Computed values

With r2SCAN+D3(BJ)-ATM, we obtain for an In(Sr) center (10-fold site) in Sr3V2O8 (strontium orthovanadate) (R-3m, no. 166) (substituted fraction x = 1/6) (remark: doubtful: the moment doesn't fit the electron count, so bands are partly filled on this k-mesh) a total spin moment per cell of 0.875 Bohr magnetons and a maximum local spin moment of 0.236 Bohr magnetons.

With HSE06+D3(BJ), we obtain for a sheet of HfZr3S8 (P2/m) (1 layer) a calculated direct band gap of 2.039 eV and a directional harmonic mean hole mass ⟨1/m_h*⟩⁻¹ of 0.268 m_0.

Calculations on Sr2Bi2O5 (P21/c) with hybrid DFT (HSE06) yield a calculated largest E_g near the Fermi energy of 3.228 eV and a calculated HOMO-LUMO energy gap ΔE_HL of 3.228 eV.

Calculations on a Fe(Co) center (6-fold site) in Sc3Co2In4 (P-6, no. 174) (substituted fraction x = 1/6) with SOGGA11 (remark: doubtful: it includes the strain energy of another functional's geometry) yield a substitution energy of 0.43 eV.

Calculations on a Bi(Mo) center (3-fold site) in HfMoCN (P31m, no. 157) (substituted fraction x = 1/9) with vdW-DF-cx yield a near-Fermi-level density of states (DOS, window half-width ≈ 0.4 eV) of 0.325 states/eV per atom.

Calculations on Ta4Mo5 (I4/mmm, no. 139) with DFT (PBEsol) yield an E_f of -0.12 eV atom⁻¹.

Calculations on YPt2Ge2 (P4/nmm, no. 129) with DFT (r2SCAN) yield an E_f of -0.94 eV atom⁻¹.

Calculations on Hf2Fe3Sn(10-10) (P63/mmc, no. 194) (8.8 Å slab) with MS-B86bl yield a WF of 3.84 eV.

With hybrid DFT (HSE06), we obtain for a neutral Ni(i) center in Cu2NiSiO5 (C2/m, no. 12) (36-atom supercell) a maximum local spin moment of 1.748 Bohr magnetons.

Calculations on a (001) thin film of Fe4Al3 (approx. thickness: 10 Å, orientation: {100} (parent cubic basis)) with WC yield a near-Fermi-level density of states (DOS, window half-width ≈ 0.2 eV) of 0.737 states/eV per atom, a spin polarization near the Fermi level of -25.25 % and a maximum local spin moment of 2.022 Bohr magnetons.

With TASK, we obtain for a Pb(Al) center in La2ScAlO6 (P21/c, no. 14) (substituted fraction x = 1/4) a total spin moment per cell of 1 Bohr magnetons and a maximum local spin moment of 0.313 Bohr magnetons.

Calculations on B7N4P3 (Imm2, no. 44) with WC (remark: doubtful: it includes the strain energy of another functional's geometry) yield an E_f of -0.66 eV atom⁻¹.

With DFT (r2SCAN), we obtain for an I(Se) center (next to 3 Hf) in ordered Hf0.75Ti0.25Se1.5Te0.5 (P2/m, no. 10) (substituted fraction x = 1/24) (remark: doubtful: it includes the strain energy of another functional's geometry) a substitution energy of 0.60 eV.

Calculations on the (001) surface of TaCu (P4/nmm) (15.1 Å film) with AM05 yield a near-Fermi-level density of states (DOS, window half-width ≈ 0.2 eV) of 1.047 states/eV per atom.

Calculations on the (100) surface of Al6PAs5 (C2) (6.0 Å film) with DFT (PBEsol) yield a surface formation energy of 0.87 J/m2.

Calculations on ordered Cd0.5Zn0.5O(1 0 0) (Pna21, no. 33) (11.8 Å slab) with hybrid DFT (HSE06) yield a valence band maximum below the vacuum level of 6.27 eV.

With DFT (PBEsol), we obtain for an Al(In) center (site 3 of 3) in ordered Sc0.375In0.375Ga0.25N (Pm, no. 6) (substituted fraction x = 1/6) a calculated largest E_g near the Fermi energy of 1.472 eV and a calculated HOMO-LUMO energy gap ΔE_HL of 1.472 eV.

With DFT (PBEsol), we obtain for a Mg(Na) center in Rb2NaAsF6 (Fm-3m, no. 225) (substituted fraction x = 1/4) (remark: doubtful) a total spin moment per cell of 0.412 Bohr magnetons and a maximum local spin moment of 0.047 Bohr magnetons.

Calculations on CuGeAsS (R3m, no. 160) with DFT (r2SCAN) yield a cell length a of 3.843 Å, a c of 18.81 Å, a mass per unit volume of 5.035 g/cc, a mean nearest-neighbor separation of 2.283 Å and a shortest interatomic distance of 2.222 Å.

With DFT (PBEsol), we obtain for AgZn2GaO4(1 0 0) (I-42m, no. 121) (9.6 Å slab) a surface formation energy of 1.21 J/m2.

Calculations on a neutral v(Cu) center in AuCuNi3Sn2 (P1, no. 1) (35-atom supercell) with hybrid DFT (HSE06) yield a near-Fermi-level density of states (DOS, window half-width ≈ 0.4 eV) of 0.432 states/eV per atom.

With PET-OMat-S (machine-learned potential), we obtain for a Pb(In) center (site 2 of 2) in TlIn4I5 (C2/m, no. 12) (substituted fraction x = 1/12) (remark: doubtful: it relaxed to a cell whose proportions differ from the given one's by over 8%) a substitution energy of 0.48 eV.

With DFT (PBEsol), we obtain for a neutral v(O) center (site 1 of 3) in FeTeO3F (P21/c, no. 14) (48-atom supercell) (remark: not the ground state) a total spin moment per cell of 38 Bohr magnetons and a maximum local spin moment of 3.871 Bohr magnetons.

With TM, we obtain for a Fe(Ta) center in 2Ha-tantalum diselenide (substituted fraction x = 1/8) a near-Fermi-level density of states (DOS, window half-width ≈ 0.4 eV) of 0.488 states/eV per atom, a spin polarization near the Fermi level of 0.82 %, a total spin moment per cell of 0.698 Bohr magnetons and a maximum local spin moment of 0.216 Bohr magnetons.